DFT results

1. Cu3Ag (space group P4/mmm), isolated Sn impurity: r2SCAN (remark: it replaces Ag) solution energy referenced to the solute chemical potential at saturation 0.01 eV, volume change ΔV 4.7 Å³ per solute atom